DFT results

Compound & System & Method & Remark & Core-level Mo 3d5/2 binding energy (from the Fermi level, calibrated to one measured line) [eV] & Core-level Mo 3d5/2 binding-energy shift (relative to the substrate's own line) [eV] \\
\hline
bare Mo(110) & surface Mo atom (bonded to 10 Mo, and to C and Co of the adsorbate; 0.1 Å above the adsorbate-free surface's top heavy atom; one of 2 alike) beside intact adsorbed CoCp2, coverage 0.89 per nm² & RPBE ΔSCF on r2SCAN+rVV10 geometries & its lab check passed, but had no case like this; partly dissociated, with a bond stretched by over 18% & 227.87 & -0.03 \\